r2SCAN+rVV10 predicts that a hexagonal wurtzite Al₀.₇₅Y₀.₂₅N(0001) slab between the C-terminated (111) surfaces of two TaC electrodes shorted together (8 cation monolayers, alloy ordered with zigzag chains of the minor cation, misfit taken up by straining the rocksalt TaC, atomically abrupt interfaces, no domain walls, numbering starts at the interface with negative polarization charge) (remark: not checked against measurements; the electrode is strained by up to 6.2%) has an out-of-plane polar off-centering of cations relative to anions in cation plane 1 of 0.48 Å, an out-of-plane polar off-centering of cations relative to anions in cation plane 2 of 0.62 Å, an out-of-plane polar off-centering of cations relative to anions in cation plane 3 of 0.60 Å, an out-of-plane polar off-centering of cations relative to anions in cation plane 4 of 0.59 Å, an out-of-plane polar off-centering of cations relative to anions in cation plane 5 of 0.59 Å and an out-of-plane polar off-centering of cations relative to anions in cation plane 6 of 0.60 Å.